First-principles data

With optB88-vdW, we obtain for Sr2IrSnN2 (strontium iridium tin nitride) (No. 47) (remark: doubtful: it includes the strain energy of another functional's geometry) a ΔEf of -0.61 eV/atom.